{"compound": "ordered Mg₀.₂₅Zn₀.₇₅Se", "space_group": "No. 215", "system": "Moᵢ defect, ordered alloy", "method": "r2SCAN meta-GGA", "remark": "this charge state isn't settled", "closest molybdenum–zinc distance, charge state 0 [Å]": 2.59}